Simulation summary

GFN1-xTB (tight binding) predicts that V2TiSiC4 (P3m1) (+2.25% uniaxial strain along [0001]) (remark: without LO-TO splitting) has a highest-frequency Γ mode without LO–TO splitting of 749 cm^-1.